DFT results

Crystal & Symmetry & System & Functional & Remark & Result \\
\hline
gaseous MgI & - & name: magnesium monoiodide & ωB97M-V//ωB97X-D3(BJ) & - & E(cation//cation) − E(cation//neutral) -0.04 eV; energy change on structural relaxation of the anion after vertical electron attachment -0.24 eV \\
YAl₃N₄ & Cm & interstitial H atom (Hᵢ), an ordered alloy & DD-RSH-CAM & a lower state may be missing; this method missed its lab check & most positive stable charge 1 e; lower limit of the stable charge states -1 e \\
zirconium monosilicide & Cmcm & atomic site-swapping disorder, long-range order parameter 0.75, where 1 is ordered and 0 random & LDA on PBEsol geometries & the lattice partly rebuilt itself on relaxing; a cell changed shape, which a film might not allow & electronic density of states at the Fermi energy, N(EF) 0.52 states/(eV atom); energy per atom relative to the perfect crystal 0.354 eV/atom \\
gas-phase dissociative electron attachment e⁻ + PhNHMe → C7H8N⁻ (SMILES C[N]c1ccccc1) + H & - & parent molecule: N-methylaniline & CCSD(T)//ωB97X-D3(BJ) & not checked against measurements & thermochemical threshold Eth(0 K) 2.17 eV \\
α-cristobalite SiO₂(101) with 4.9 Q3 silanols (single Si-OH) per nm² & - & reaction O-Hf(C5H5)(NMe2)2* + H2O2 → O-Hf(C5H5)(NMe2)(OOH)* + HNMe2 (co-reactant's ligand exchange; following O-H* + HfCp(NMe2)3 → O-Hf(C5H5)(NMe2)2* + HNMe2; the grafted Hf is bonded to one O of the surface), 1.63 nm² cell & transition-state theory on HSE06-D3(BJ)//r2SCAN+rVV10 & r2SCAN+rVV10 missed its lab check on barriers; a barrierless path may exist & log10 of the reaction rate per free site in s⁻¹ from the gas at 1 Torr and 100 °C 4.6; log10 of the reaction rate per free site in s⁻¹ from the gas at 1 Torr and 200 °C 3.7; log10 of the reaction rate per free site in s⁻¹ from the gas at 1 Torr and 300 °C 3.1; log10 of the reaction rate per free site in s⁻¹ from the gas at 1 Torr and 400 °C 2.7; log₁₀ of the first-order rate constant for reaction from the adsorbed state, in s⁻¹, at 100 °C 7.6; log₁₀ of the first-order rate constant for reaction from the adsorbed state, in s⁻¹, at 200 °C 8.5 \\
a (110) superlattice of perovskite SrTiO3 and LaAlO3 & - & 2 and 2 cation planes in turn, stress-free, space group P2/m, pseudocubic axes a ≤ b, single domain at 0 K and fixed strain & r2SCAN+rVV10 with PBEsol's Born charges and ε∞ & this method missed its lab check; omits the quantum motion that keeps real SrTiO3 non-polar & lowest principal static dielectric constant 39.7; intermediate principal static dielectric constant 47.1; ε_static (largest eigenvalue) 58.4 \\
non-crystalline In–Ga–Zn oxide with [In]:[Ga]:[Zn] = 5:1:6 & - & O atom (neighbours Zn at 1.91 Å (which has 4 O), In at 2.15 Å (5 O), In at 2.35 Å (6 O), In at 2.43 Å (6 O); 2.79 Å from the defect) at an O vacancy (charge +2; the missing O was bonded to 2 In and 2 Zn; nearest metals Zn at 1.9 Å, In at 2.2 Å, In at 2.3 Å, Zn at 2.6 Å and Ga at 3.2 Å) & r2SCAN & such values missed their lab check; a learned potential made the glass; the sign means little, as η is near 1 & nuclear quadrupole coupling constant C_Q of ¹⁷O 3.17 MHz; asymmetry parameter η of the electric field gradient tensor 0.88 \\
Ru₂Si & Pnma & - & rev-vdW-DF2 & not checked against measurements & harmonic formation free energy at 200 °C -0.363 eV/atom; harmonic formation free energy at 300 °C -0.365 eV/atom; harmonic formation free energy at 400 °C -0.367 eV/atom \\
adsorbate-free Cu(111) & - & O atom (bonded to H and C) of intact adsorbed HCOOH, coverage 1.14 per nm² & r2SCAN ΔSCF on r2SCAN+rVV10 geometries & - & O 1s binding energy (referenced to the Fermi level, calibrated to one measured line) 533.61 eV \\
non-crystalline In–Ga–Zn oxide with [In]:[Ga]:[Zn] = 2:1:1 & - & O atom (neighbours Ga at 1.90 Å (which has 4 O), In at 2.12 Å (5 O), In at 2.29 Å (6 O), In at 2.32 Å (5 O)), defect-free, quenched sample 5 & HSE06 ΔSCF on r2SCAN geometries & not checked against measurements; a learned potential made the glass & O 1s core-level binding energy shift relative to the O average in the defect-free film 0.37 eV \\
elementary step CH₂NH* → CH₂N* + H* on the Si-terminated (011) surface of MnP-type RhSi (axes b < a < c) & - & - & r2SCAN+rVV10//rev-vdW-DF2 & not checked against measurements & ΔE_rxn (species adsorbed separately) 0.39 eV \\
hydroxylated monoclinic ZrO2(-111), with 4.5 bridging OH per nm² & - & surface Zr atom (bonded to 6 O; 1.8 Å below the adsorbate-free surface's top heavy atom) beside reacted HfCp(NMe2)3 (turned into C11H24HfN3 (with H from the slab, on O)), coverage 0.75 per nm² & HSE06 ΔSCF on r2SCAN+rVV10 geometries & its lab check passed, but had no case like this; its calibration, in a metal, may not carry over; other products may be lower; less sure, as electrons probably drifted into a level that the hole pulls down; less sure for a transition metal in a compound & Zr 3d5/2 XPS binding energy referred to the vacuum level of the surface before adsorption and calibrated to a single measured peak 186.19 eV \\
CaAg₂Ge₂ & I4/mmm & averaged over orientations, single crystal with fully diffuse surfaces & PBEsol + a Boltzmann size-effect model & not checked against measurements; its bulk resistivity comes from a calculation that missed its lab check & thin-film resistivity at 295 K and 5 nm thickness 25.9 μΩ cm; thin-film resistivity at 295 K and 10 nm thickness 18.9 μΩ cm; thin-film resistivity at 295 K and 20 nm thickness 15.0 μΩ cm; thin-film resistivity at 295 K and 50 nm thickness 12.6 μΩ cm \\
Co + Pd system (two neutral atoms in free space) & - & lowest electronic state found, relative to the separate atoms & scalar-relativistic CCSD(T) & not checked against measurements; less sure, as one determinant describes the pair poorly & V(r = 1.5 Å) 10.01 eV; V(r = 1.6 Å) 5.366 eV \\
cubic diamond (carbon) & - & substitutional Cl impurity (Cl_C), charge +1 & r2SCAN & - & Cl-C bond length (3 nearest C atoms) 1.74 Å; force constant k of the Cl–C stretch (3 nearest C atoms) 6.8 eV/Å²; separation between chlorine and its 4th closest neighboring carbon atom 2.04 Å; k_stretch(Cl–C) for the 4th nearest C 9.0 eV/Å² \\
moly disilicide & I4/mmm & freestanding (001) thin film (t = 0.78 nm), 6 atomic layers, both faces Si-terminated and cut 1.29 Å above the next Mo layer, with 9.7 N atoms/nm² adsorbed in an ordered layer on the top face & r2SCAN & - & perpendicular offset Δz of N above the highest-lying atom of the film 0.57 Å; shortest N–Si adsorbate–substrate distance 1.70 Å \\